DFT results

| crystal | symmetry | case | functional | surface energy [J/m²] |
|---|---|---|---|---|
| Sr3Si4P6 | P21/m | (011) surface, ending in Sr over Sr and SiP2 | r²SCAN | 0.60 |